First-principles data

Within r²SCAN+rVV10, the reaction Hf(NMe2)4 → C8H23HfN4* + H* (by C-H scission; Hf(NMe2)4 = tetrakis(dimethylamido)hafnium) at a full inhibitor layer of ethanethiol (bound by EtSH → C2H5S* + ½ H2; 6.3 per nm²), less one molecule per cell, on bare Ru(0001) (1.57 nm² cell) is found to have a Bader charge of the reacting Ru atom at the transition state of 0.05 e, a Bader charge of the reacting C atom at the transition state of 0.42 e and a Bader charge of the reacting H atom at the transition state of -0.17 e.